Simulation summary

CdHgSSe (P3m1)
functional: DFT (PBEsol)
compression modulus: 56 GPa

HfTi3Si4 (P21/m, no. 11), (001) plane strained biaxially by +3%
functional: RPBE
electronic density of states near the Fermi level (within about 0.4 eV): 0.442 states/eV per atom

α-cobaltous sulfate, under an applied pressure of 4.5 GPa
functional: DFT (PBE)
remark: doubtful
lowest optical phonon frequency at Γ (imaginary shown as negative): 100.2 cm^-1

MoS2 (moly disulfide), freestanding sheet
functional: DFT (PBEsol)
remark: without LO-TO splitting
top zone-centre optical mode: 473 cm^-1

MnCoPtNi (Pmm2)
functional: DFT (PBEsol)
remark: doubtful
electronic density of states near the Fermi level (within about 0.2 eV): 1.425 states/eV per atom
⟨vF⟩: 2.208 10⁵ m/s
degree of spin polarisation around EF: 0.25 %
highest spin moment of any atom: 2.997 μ_B

Ge4SSe3 (Pm, no. 6)
functional: rev-vdW-DF2
CBM effective mass: 0.25 m₀

Zr3TiN4 (P4/mmm, no. 123), (001) plane strained biaxially by +0.75%
functional: DFT-LDA
mean atomic volume: 11.2 Å³ per atom

ZnSn3S4 (R-3m, no. 166)
functional: DFT (PBE)
electronic density of states near the Fermi level (within about 0.2 eV): 0.040 states/eV per atom